DFT results

According to DFT-PBEsol, Nb<sub>3</sub>B<sub>4</sub> in Immm (remark: not checked against measurements) has a ρ₀λ product along a (constant mean free path approximation) of 8.65 ×10⁻¹⁶ Ω m², a (ρ₀λ)_b, constant mean free path of 10.6 ×10⁻¹⁶ Ω m², a resistivity–mean free path product for transport along c, constant-λ approximation of 12.2 ×10⁻¹⁶ Ω m² and a ρλ averaged over directions at constant λ of 10.3 ×10⁻¹⁶ Ω m².